Calculations on the point defect Baᵢ[0] in triclinic BaVSnF₆ [P1] (27-atom simulation cell, with respect to the elemental phases) with PBEsol (remark: doubtful) yield a formation energy of -1.11 eV.